Computed values

Co₃GeOs₂ (P-3m1) (same cell size and shape as Fe₂Co₃Ge) was studied in WC, where its D(E) averaged from about 0.2 eV below to about 0.2 eV above EF equals 1.182 states/eV per atom, its electron spin polarization in an energy window around EF equals -6.10 % and its largest local magnetic moment (spin contribution) equals 0.189 Bohr magnetons.

AlCuW (I4mm) was studied in DFT (PBEsol) (remark: doubtful: two programs disagree under PBEsol), where its refractive index n (λ = 589 nm) equals 4.347 and its Im(ñ) at 193 nm equals 2.474.

Al₄Co₂CuRu (R-3m) was studied in MACE-MPA-0 (machine-learned potential), where its formation energy equals -0.52 eV/atom.

Within WC, Fe₂O₉Sr₃Ti (P4/mmm) (+1.6% axial strain in the [110] direction) is found to have a D(E) averaged from about 0.4 eV below to about 0.4 eV above EF of 0.210 states/eV per atom, an electron spin polarization in an energy window around EF of -28.25 % and a largest local magnetic moment (spin contribution) of 2.761 Bohr magnetons.

BiS₃Sb (C2/m) was studied in r²SCAN+D3(BJ), where its formation energy equals -0.38 eV/atom.

Within PBEsol+SOC, GaNi₂Ru (P4/mmm) (same cell size and shape as FeNi₂Ga) is found to have a calculated band gap of 0.00 eV.

Within N12, Mn₂MoN (P-6m2) is found to have a V/N of 10.3 Å³ per atom.

CuNbO₃ (P2₁/c) ((001) in-plane biaxial strain of -1%) was studied in r2SCAN meta-GGA, where its E_onset (α = 10 μm⁻¹) equals 1.589 eV, its reflectance at 589 nm equals 32.99 %, its refractive index n (λ = 589 nm) equals 3.057, its Im(ñ) at 589 nm equals 1.337, its refractive index n (λ = 193 nm) equals 2.127 and its Im(ñ) at 193 nm equals 1.409.

pyrochlore Lu₂O₇V₂ (Fd-3m) (pressurized to 4 GPa) was studied in r2SCAN meta-GGA, where its V/N equals 10.9 Å³ per atom.

Within DFT (PBEsol), Pd₃Sn (P6₃/mmc) (same cell size and shape as Ag₃Sn) is found to have a D(E) averaged from about 0.2 eV below to about 0.2 eV above EF of 0.414 states/eV per atom.

Within PET-OMat-S (machine-learned potential), scheelite O₄SrW (uniaxially strained by +3% along [110], zero transverse strain) is found to have an energy relative to the unstrained structure of 4.458 meV per atom and a longitudinal stress in uniaxial tension (+) or compression (−) of 2.916 GPa.

CsCl-type CoSi ((001) biaxial strain, ε∥ = -4.5%, ε⊥ = 0) was studied in DFT (PBEsol), where its net magnetization equals 0.19 μ_B/atom.

Within PET-OMat-S (machine-learned potential), Co₃Pt (P-6m2) is found to have a formation energy of 0.01 eV/atom.

TiZn2Al5 (C2/m) was studied in HSE06 hybrid DFT, where its D(E) averaged from about 0.2 eV below to about 0.2 eV above EF equals 0.244 states/eV per atom.

AlMoNiTa (F-43m) was studied in WC, where its calculated band gap equals 0.00 eV.

ordered Mg₀.₂₅Hg₀.₇₅Se₀.₇₅Te₀.₂₅ (P3m1) ((11-20) in-plane biaxial strain of -1.5%) was studied in PET-MAD-S 1.6+D3(BJ) (machine-learned potential), where its V/N equals 29.4 Å³ per atom.